Within HSE06, Rb₄CuAgP₂ (Cm) is found to have an energy relative to the C2/m order with 100% unlike pairs of 1.291 meV/atom.